| crystal | symmetry | system | theory | remark | result |
|---|---|---|---|---|---|
| scandium oxyiodide | C2/m | for T = 300 K | r2SCAN+rVV10 | - | median phonon group velocity (heat-carrying modes, κ_max direction) 2.0 km/s; median lifetime of the phonons responsible for heat conduction along the easiest heat-flow direction 5.3 ps |
| RuSbO4 | P21/c | at 300 K | r2SCAN meta-GGA | - | median MFP of heat-carrying phonons 100 nm; median velocity of the phonons responsible for heat conduction 3.9 km/s; median lifetime of the phonons responsible for heat conduction 24 ps |
| In3GaN4 | Cm | - | r2SCAN meta-GGA | - | largest ωLO among the polar modes 636 cm-1 |
| Ca2Zn2P3 | C2/m | - | r2SCAN + SOC | The undoped crystal's own electrons and holes change the coefficient by 10 μV/K or more up to 10¹⁸ per cm³ at 600 K and up to 10¹⁹ at 900 K, and the second set's often at heavier doping and lower temperature too. Those values hang on the gap, and on giving electrons and holes the same relaxation time. r2SCAN usually makes a gap too narrow. HSE06 gives these bands a gap of 0.98 eV | Seebeck coefficient S of the undoped material at 300 K 62 μV/K; Seebeck coefficient S of the undoped material at 600 K 22 μV/K; Seebeck coefficient S of the undoped material at 900 K 21 μV/K |
| tetragonal TmAgTe2 | - | electrons | HSE06 hybrid DFT | - | S (600 K, doping 1e+18 cm⁻³) -604 μV/K; S (600 K, doping 1e+19 cm⁻³) -407 μV/K; S (600 K, doping 1e+20 cm⁻³) -216 μV/K; S (600 K, doping 1e+21 cm⁻³) -90 μV/K |
| lithium iron(III) pyrophosphate | P21 | - | r2SCAN+U and HSE06 | - | C11 147 GPa; C12 39.4 GPa; C13 47.1 GPa; C22 123 GPa; C23 49.1 GPa; C33 130 GPa |
| wurtzite-derived Mg2PN3 | - | - | r2SCAN meta-GGA | - | single-axis rms displacement u_rms (Mg, 298 K) 0.074 angstrom; single-axis rms displacement u_rms (P, 298 K) 0.052 angstrom; single-axis rms displacement u_rms (N, 298 K) 0.069 angstrom |
| BaAg2SnSe4 | I222 | electrons | HSE06 + SOC | - | S (300 K, doping 1e+18 cm⁻³) -327 μV/K; S (300 K, doping 1e+19 cm⁻³) -148 μV/K; S (300 K, doping 1e+20 cm⁻³) -48 μV/K |
| stannite-type CZTS | - | - | HSE06 + SOC | - | undoped thermopower S at 600 K with relaxation time inversely proportional to the DOS -958 μV/K; undoped thermopower S at 900 K with relaxation time inversely proportional to the DOS -631 μV/K |
| SmBi2O4Cl | P4/mmm | holes | r2SCAN + SOC | - | highest power factor normalised by the relaxation time at 300 K 13 ×10¹⁰ W/(m K² s); highest power factor normalised by the relaxation time at 600 K 37 ×10¹⁰ W/(m K² s); highest power factor normalised by the relaxation time at 900 K 53 ×10¹⁰ W/(m K² s) |
| LiYSe2 | R-3m | - | r2SCAN meta-GGA | - | E_f -1.96 eV/atom |
| Ag2CdSiTe2Se2 | Fmm2 | - | r2SCAN+rVV10 and r2SCAN | - | max. longitudinal piezo coefficient e 0.20 C m⁻²; maximum longitudinal piezoelectric strain constant 5.0 pC/N; maximum shear piezoelectric response d_shear 9.3 pC/N; hydrostatic piezoelectric strain coefficient (magnitude) 0.6 pC/N; longitudinal piezoelectric g constant maximised over direction 49.2 mV m/N; maximum thickness-mode electromechanical coupling coefficient k_t² 0.5 % |